| Compound | System | Theory | Remark | Result |
|---|---|---|---|---|
| rutile cell of 8 TiO₂ formula units with substitution of 1 Al for Ti and 1 F for O | most stable configuration found, (001)-oriented film, +2% in-plane biaxial strain, Cm symmetry | r2SCAN+rVV10 | not checked against measurements | mean bond length of Al 1.908 Å; shortest bond of Al 1.875 Å; effective coordination number of Al 5.9; largest displacement of Al from its ideal site 0.02 Å; mean bond length of Ti 1.946 Å; shortest bond of Ti 1.784 Å |
| gaseous TeOBr | name: bromooxotellurium | binary-encounter-Bethe (BEB) theory on Hartree-Fock orbitals with an ωB97M-V threshold | not checked against measurements | peak total electron-impact ionization cross section 9.40 Å²; electron energy at the peak of the ionization cross section 66 eV |